Simulation summary

Q: What does PBE0-D3(BJ) on r2SCAN+rVV10 geometries give for the reaction Si-C + H2 → Si-H + H-C of one molecule with one Si-C bond in hydrogenated amorphous silicon carbonitride (SiCN:H) with 39% H (modelled as Si36N22C28H54) (at one 1.95 Å bond picked for a low transition state, with the attacked Si bonded to 2 N and 2 C, and the leaving C to 1 H and 3 Si at angles of 85°, 108° and 122° to the bond) (remark: not checked against measurements; the glass is a bond-switching model)?
A: The energy of the pre-reaction complex relative to the gas-phase molecule and the bare glass is -0.16 eV.

Q: What does rev-vdW-DF2 on r2SCAN+rVV10 geometries give for the reaction Si-CH3 + H2 → Si-H + CH4 of one molecule with one Si-CH3 bond in porous organosilicate glass (SiCOH) with a CH3:Si ratio of 2:3 (Si27C18O45H54 model) (one site picked for a low-lying TS, d(Si–C) = 1.84 Å, attacked Si bound to 3 O + 1 C, leaving C to 3 H + 1 Si, ∠Si–C–X = 109°, 111°, 112°) (remark: not checked against measurements; the glass is a bond-switching model)?
A: The energy of the pre-reaction complex relative to the gas-phase molecule and the bare glass is -0.08 eV.